Simulation summary

With scalar-relativistic Hartree-Fock, we obtain for an isolated pair of neutral Te and Os atoms (lowest electronic state found, relative to the separate atoms) (remark: not checked against measurements; lacks spin-orbit coupling, which matters here) a two-body interaction energy at 2 Å separation of 2.833 eV and a two-body interaction energy at 2.2 Å separation of 0.128 eV.